Computed values

With DFT-HSE06, we obtain for Ca₅AsP₇ [Cm] (remark: doubtful: it includes the strain energy of another functional's geometry) an energy of mixing ΔE_mix (reference states: Ca₅P₈ and Ca₅As₈, both in space group C2/m) of -1.503 meV/atom.